DFT results

Crystal & System & Theory & Remark & Result \\
\hline
SiHI2 adsorbed on Si-terminated MnP-type RhSi(011) (axes b < a < c) & - & rev-vdW-DF2 & this method missed its lab check; some starts fell apart, so it may be short-lived & formation energy w.r.t. HI(g) + SiH4(g) + H2(g) -3.23 eV \\
HCO/NiSi(111) with mixed Ni/Si termination & - & rev-vdW-DF2 & this method missed its lab check & formation energy w.r.t. CH4(g) + H2O(g) + H2(g) 0.62 eV \\
Ru(10-15) with adsorbed CN & - & optB88-vdW//rev-vdW-DF2 & the same calculation in rev-vdW-DF2 missed its lab check & formation energy w.r.t. CH4(g) + NH3(g) + H2(g) 0.80 eV \\
Ir(111) with adsorbed CH2CH2I & - & RPBE//rev-vdW-DF2 & the same calculation in rev-vdW-DF2 missed its lab check & formation energy w.r.t. CH4(g) + HI(g) + H2(g) 1.79 eV \\
a-InGaZnO (In:Ga:Zn = 1:2:1) with one O atom replaced by F & at an O site originally bonded to Ga at 1.84 Å, Ga at 1.93 Å, In at 2.10 Å, Zn at 2.30 Å, Fermi level at the conduction band minimum, against ½F2 and ½O2 & r²SCAN & a learned potential made the glass; not checked against measurements; one site in one model & formation energy at charge +1 -0.69 eV \\
interstitial N2 in amorphous InGaZnO_x (In:Ga:Zn = 2:3:1) & at a site beside a void where it rests at charge 0 as an N2 molecule, with N bonded to no metal, and N bonded to no metal, Fermi level at the conduction band minimum, against N2 gas & r²SCAN & a learned potential made the glass; not checked against measurements; without dispersion; one site in one model & formation energy at charge 0 0.97 eV \\
one added water molecule (whole or as two hydroxyls) in amorphous In-Ga-Zn oxide (In:Ga:Zn = 1:3:6) & mean over sites beside voids, Fermi level at the conduction band minimum, against water vapour & r²SCAN & a learned potential made the glass; not checked against measurements, and a related check on crystals missed; without dispersion & formation energy (charge 0, as two hydroxyls) -1.28 eV; formation energy (charge 0, as a whole molecule) -0.84 eV \\
interstitial hydrogen near the interface between amorphous Al2O3 and the underlying amorphous SiO2 & 0.3 Å into the amorphous SiO2 from interface 2, bonded to 1 O at charge +1, bonded to 1 Al at charge -1, Fermi level at the VBM of amorphous Al2O3, against H2 molecules & HSE & one site in one model; not checked against measurements & formation energy of the defect with charge q = +1 -3.30 eV; formation energy of the defect with charge q = -1 4.54 eV \\